Simulation summary

InSbSe3 (space group R3m), +1.5% biaxial strain in the (0001) plane by r²SCAN+D3(BJ) => lattice constant a 4.061 Å, lattice constant c 27.97 Å, density 5.905 g/cm³, mean distance to the nearest neighbour 2.770 Å, shortest distance from In to its first shell of neighbours 2.680 Å, longest distance from In to its first shell of neighbours 2.930 Å [lab value: unstrained InSbSe3 (α, orthorhombic): density = 6.07 g/cm³]